compound; space group; system; method; net spin moment of the cell [μB]; largest spin moment on one atom [μB]
MgVO2 (magnesium vanadium oxide); I4_1/amd, No. 141; Ca replacing Mg, 1 out of 8; HLE17; 0.007; 2.699